SrBC2 (Pnma) | r²SCAN+rVV10 | density: 3.74 g/cm³ | energy above competing phases: 30 meV/atom | cohesive energy: 6.19 eV/atom
palladium monocarbide (PdC) (P3, trigonal) | r²SCAN+rVV10 | density: 8.15 g/cm³ | energy above competing phases: 65 meV/atom | cohesive energy: 6.01 eV/atom | states at Fermi level: 0.65 per eV per atom
CoMnRu4Sn2 (P4/mmm, tetragonal) | r²SCAN | density: 10.53 g/cm³ | energy above competing phases: 96 meV/atom | cohesive energy: 5.00 eV/atom | states at Fermi level: 0.76 per eV per atom
AsBi3Mg6 (R-3, rhombohedral) | r²SCAN | density: 4.78 g/cm³ | energy above competing phases: 42 meV/atom | cohesive energy: 2.40 eV/atom
Co2H2Mn3O12Si (Pm, monoclinic) | r²SCAN+rVV10 | density: 5.25 g/cm³ | energy above competing phases: 42 meV/atom | cohesive energy: 5.07 eV/atom
Al2Ba2N4Sr (P21/c, monoclinic) | r²SCAN | density: 5.10 g/cm³ | energy above competing phases: 2 meV/atom | cohesive energy: 4.73 eV/atom
CrF5Sc (P-1, triclinic) | r²SCAN+U | density: 3.04 g/cm³ | energy above competing phases: 26 meV/atom
CoNi3Si8 (Pm-3m) | r²SCAN | density: 4.98 g/cm³ | energy above competing phases: -18 meV/atom | cohesive energy: 5.07 eV/atom | states at Fermi level: 0.14 per eV per atom
InTa3 (Pm-3n, cubic) | r²SCAN | density: 14.68 g/cm³ | cohesive energy: 6.49 eV/atom | states at Fermi level: 1.596 per eV per atom
ordered Hg0.25Cd0.75S (Pm-3m, cubic) | r²SCAN+rVV10 | density: 6.86 g/cm³ | energy above competing phases: 69 meV/atom | cohesive energy: 2.71 eV/atom | states at Fermi level: 0.13 per eV per atom
O5SbW (P1, triclinic) | r²SCAN+rVV10 | density: 7.36 g/cm³ | energy above competing phases: 25 meV/atom | cohesive energy: 5.62 eV/atom
Ag3Ge3Sc2 (Amm2, orthorhombic) | r²SCAN | density: 7.20 g/cm³ | energy above competing phases: 37 meV/atom | cohesive energy: 3.95 eV/atom | states at Fermi level: 0.39 per eV per atom
K3OsNb2O9 (P-3m1) | r²SCAN | density: 5.68 g/cm³ | energy above competing phases: 1 meV/atom | cohesive energy: 5.62 eV/atom
Al2AuS5Ti (Pm, monoclinic) | r²SCAN+rVV10 | density: 4.41 g/cm³ | energy above competing phases: 114 meV/atom | cohesive energy: 4.60 eV/atom | states at Fermi level: 0.24 per eV per atom
TiTa2O7 (P21/c) | r²SCAN+rVV10 | density: 7.57 g/cm³ | energy above competing phases: 29 meV/atom | cohesive energy: 7.33 eV/atom
AlGe2N3 (Pmn21, orthorhombic) | r²SCAN+rVV10 | density: 4.68 g/cm³ | energy above competing phases: 125 meV/atom | cohesive energy: 4.94 eV/atom
ErGaMn (Pnma, orthorhombic) | r²SCAN | density: 8.14 g/cm³ | energy above competing phases: 13 meV/atom | states at Fermi level: 0.32 per eV per atom
Al3S6Y (Pa-3, cubic) | r²SCAN+rVV10 | density: 2.67 g/cm³ | energy above competing phases: 59 meV/atom | cohesive energy: 4.91 eV/atom
Cr3HfV2Te6 (P-31m) | r²SCAN+rVV10 | density: 7.04 g/cm³ | energy above competing phases: 103 meV/atom | cohesive energy: 4.04 eV/atom | states at Fermi level: 0.28 per eV per atom
CrSiZr (P-62m, hexagonal), no spin | r²SCAN | density: 6.14 g/cm³ | cohesive energy: 5.06 eV/atom | states at Fermi level: 1.808 per eV per atom
Hg8Pd5Te2 (P-4m2, tetragonal) | r²SCAN+rVV10 | density: 11.96 g/cm³ | energy above competing phases: 33 meV/atom | cohesive energy: 2.40 eV/atom | states at Fermi level: 0.30 per eV per atom
Al3LaTe6 (C2/c, monoclinic) | r²SCAN+rVV10 | density: 4.94 g/cm³ | energy above competing phases: 10 meV/atom | cohesive energy: 3.90 eV/atom
Er2MoO5 (P4/m, tetragonal) | r²SCAN | density: 8.30 g/cm³ | energy above competing phases: 27 meV/atom
Cs3FeI3Br2F (Pc) | r²SCAN+U | density: 4.16 g/cm³
O6Ti2V (Cc, monoclinic) | r²SCAN+U | density: 4.34 g/cm³ | energy above competing phases: 14 meV/atom
Cs2CuF6 (I4/mmm) | r²SCAN | density: 4.14 g/cm³ | energy above competing phases: -45 meV/atom | cohesive energy: 3.39 eV/atom
Cu3Si3B2 (P-1) | r²SCAN | density: 4.79 g/cm³ | energy above competing phases: 124 meV/atom | cohesive energy: 4.69 eV/atom | states at Fermi level: 0.22 per eV per atom
H6Na4Ru (R-3c, rhombohedral), no spin | r²SCAN+rVV10 | density: 2.53 g/cm³ | cohesive energy: 2.64 eV/atom
Na3La9Gd4Ru4I20 (P1) | r²SCAN | density: 5.29 g/cm³ | energy above competing phases: 64 meV/atom | cohesive energy: 3.95 eV/atom
AsIn3S6 (P41212, tetragonal) | r²SCAN+rVV10 | density: 4.28 g/cm³ | energy above competing phases: 26 meV/atom | cohesive energy: 3.54 eV/atom
AcMnN2 (Pmmn) | r²SCAN | density: 8.84 g/cm³ | energy above competing phases: 26 meV/atom | cohesive energy: 5.10 eV/atom | states at Fermi level: 0.05 per eV per atom
B2Ni2Zn (Cmmm, orthorhombic) | r²SCAN | density: 7.47 g/cm³ | energy above competing phases: 65 meV/atom | cohesive energy: 4.78 eV/atom | states at Fermi level: 0.24 per eV per atom